Calculated properties

According to r²SCAN, interstitial As in 4H-carborundum (remark: the spin is unsure; a lower state may be missing; the guest may have taken a host atom's site; this charge state isn't settled) has an As local moment for q = +2 (PAW sphere) of 0.00 μB and an As local moment for q = 0 (PAW sphere) of 0.01 μB.
At the r²SCAN level, Cl substituting for O in baddeleyite (zirconium oxide) (energetically preferred configuration in each charge state) (remark: one charge would lose its carrier to a band; not checked against measurements) shows a (0/1−) level relative to the valence band maximum of 4.21 eV, a pressure coefficient of ε(0/-1) − EV of 16 meV/GPa and a pressure coefficient of the depth of the (0/-1) charge transition level below the conduction band edge of -16 meV/GPa.